DFT results

Calculations on an N vacancy with added O near the interface of SiO2 on the polar faces of GaN (1.3 Å into the GaN from interface 1, the Ga face, (0001), of GaN against SiO2) with HISS (remark: one site in one model; the defect moves or rebonds away from this site; includes a wider rearrangement of the stack; its rebonding leaves an atom further out short of a bond; not checked against measurements) yield a passivation reaction energy relative to O2 molecules, with the Fermi level at GaN midgap (negative if exothermic) of -4.11 eV and a passivation reaction energy (negative if exothermic) from H2O, releasing H2 (Fermi level at mid-gap of GaN) of -1.35 eV. With HSE06, we obtain for a Si dangling bond (backed by one Ge, one O and one Si) with added O near the interface of HfO2/SiO2 on Si0.75Ge0.25(001) strained to Si (0.6 Å into the Si0.75Ge0.25 from interface 1, the upper (001) face of Si0.75Ge0.25 against SiO2) (remark: one site in one model; the site was built around H, so may be tight; a lower structure may be missing; the passivant also bonds to other atoms; not checked against measurements) a passivation reaction energy relative to O2 molecules, with the Fermi level at Si0.75Ge0.25 midgap (negative if exothermic) of -3.40 eV and a passivation reaction energy (negative if exothermic) from H2O, releasing H2 (Fermi level at mid-gap of Si0.75Ge0.25) of -0.78 eV.